Within transition-state theory on r2SCAN+rVV10 with PBEsol's prefactor, one Mo adatom at the triangular-microfaceted B step of the Ru(0001) surface (remark: this method missed its lab check on barriers; the slab's magnetism may be an artefact) is found to have a step-edge diffusion hop rate per path along the lower side of the step at 25 °C of 0.69 s⁻¹, a step-edge diffusion hop rate per path along the lower side of the step at 100 °C of 220 s⁻¹, a step-edge diffusion hop rate per path along the lower side of the step at 250 °C of 160000 s⁻¹ and a step-edge diffusion hop rate per path along the lower side of the step at 400 °C of 6.4e+06 s⁻¹.

Within transition-state theory on r2SCAN+rVV10, a single Cu adatom at a B step (with a triangular microfacet), with Ag in every second site of its edge, of Cu(111) (remark: this method missed its lab check on barriers; the adatom is metastable, as it's lower once it enters or rearranges the surface; the added element's arrangement is assumed) is found to have a step-edge diffusion hop rate per path along the lower side of the step at 25 °C of 890 s⁻¹, a step-edge diffusion hop rate per path along the lower side of the step at 100 °C of 71000 s⁻¹, a step-edge diffusion hop rate per path along the lower side of the step at 250 °C of 1e+07 s⁻¹ and a step-edge diffusion hop rate per path along the lower side of the step at 400 °C of 1.6e+08 s⁻¹.

a lone iridium adatom at an A step on Ir(111) whose edge has tantalum in every second site was studied in transition-state theory on RPBE with r2SCAN+rVV10's prefactor (remark: the same calculation in r2SCAN+rVV10 missed its lab check on barriers; the added element's arrangement is assumed), where its step-edge diffusion hop rate per path along the lower side of the step at 25 °C equals 4.4e-10 s⁻¹, its step-edge diffusion hop rate per path along the lower side of the step at 100 °C equals 1.1e-05 s⁻¹, its step-edge diffusion hop rate per path along the lower side of the step at 250 °C equals 1.2 s⁻¹ and its step-edge diffusion hop rate per path along the lower side of the step at 400 °C equals 760 s⁻¹.

a lone rhodium adatom at an A step on Rh(111) whose edge has copper in every second site was studied in transition-state theory on PBEsol (remark: the same calculation in r2SCAN+rVV10 missed its lab check on barriers; the added element's arrangement is assumed), where its step-edge diffusion hop rate per path along the lower side of the step at 25 °C equals 0.0043 s⁻¹, its step-edge diffusion hop rate per path along the lower side of the step at 100 °C equals 4.6 s⁻¹, its step-edge diffusion hop rate per path along the lower side of the step at 250 °C equals 13000 s⁻¹ and its step-edge diffusion hop rate per path along the lower side of the step at 400 °C equals 1.1e+06 s⁻¹.